Computed values

crystal  space group  functional  bulk elastic modulus [GPa]
La<sub>4</sub>BiAs<sub>2</sub>Se  P2/m, monoclinic  r2SCAN+rVV10  67
Pd<sub>3</sub>Te<sub>2</sub>Se<sub>6</sub>  R-3, rhombohedral  r2SCAN  59
Ta2W  C2/m  r2SCAN  234
Sc<sub>6</sub>P<sub>2</sub>O  P2<sub>1</sub>/c, monoclinic  r2SCAN  95
SrAl<sub>2</sub>Te<sub>4</sub>  I422, tetragonal  r2SCAN+rVV10  29
Cu<sub>6</sub>TiGeSe<sub>8</sub>  F-43m, cubic  r2SCAN  72
rhenium dinitride  P2<sub>1</sub>/c, monoclinic  r2SCAN  408
K2Cu3Ge5O14  P-1  r2SCAN  60
NbNi<sub>6</sub>Zn  P4/mmm, tetragonal  r2SCAN  212
molybdenum(III) fluoride  Pm-3m, cubic  r2SCAN+U  102
Sr<sub>2</sub>RhZnN  P4/mmm, tetragonal  r2SCAN  67
lithium terbium polyphosphate  C2/c, monoclinic  r2SCAN  61